Within HSE06, Na4PbO4 [P-1] is found to have a computed least direct gap of 2.82 eV. Nb8Re [I4/mmm] was studied in r2SCAN, where its bulk modulus equals 191 GPa. Within r2SCAN, Mn2Al13 [P-1] is found to have a magnetic moment of 0.0 μB/atom. Within r2SCAN, a neutral N vacancy defect in HfZr4N4 [I4/m] is found to have a change of the net moment by a vacancy of 0.00 μB. Si on Se's site in Cu2MgSiSe3S [Cm] was studied in the study of a defect (r2SCAN, against HSE06's band edges), where its defect's formation energy in mid-gap, under the growth that favours it equals 2.94 eV. rhombohedral Bi2Te3 [R-3m] was studied in HSE06, where its band gap of a free layer in HSE06 equals 1.52 eV. Within r2SCAN, YHf3N4 [P63/mmc] is found to have a formation energy of -1.9 eV/atom. Within G0W0 with spin-orbit coupling, Ba5Hf4S13 [I4/mmm] is found to have a computed band gap of 1.7 eV. Within r2SCAN, osarsite (OsAsS) [P21/c] is found to have a formation energy of -0.4 eV/atom. Within the study of doping limits (r2SCAN+rVV10, against HSE06's band edges), half-Heusler TiPtSn is found to have a n-type doping limit below the conduction-band bottom of -0.15 eV, a p-type doping limit above the valence-band top of -0.31 eV and a lower doping limit of -0.31 eV. Within r2SCAN+rVV10, ilmenite CdSnO3 [R-3] is found to have a magnetic moment of 0.0 μB/atom. thallium bismuth diselenide [R-3m] was studied in r2SCAN, where its volume equals 30 Å³/atom. The (101) face of CuSbAs2 [I-42d] was studied in r2SCAN+rVV10, where its surface energy equals 0.6 J/m2. Within HSE06 (on a learned potential's structures, which DFT didn't relax again where its forces were small, with any size correction from that potential's own relaxations, and in HSE06's lattice), BiNbO4 [Pnna] is found to have a migration barrier for interstitial Cu along the easiest path, by HSE06 of 0.674 eV. Within r2SCAN+D4, the (101) face of Te2O3F2 [P-1] is found to have a surface energy of 0.4 J/m2. Within r2SCAN, the (001) face of ScTiP [Pnma] is found to have a surface energy of 1.8 J/m2.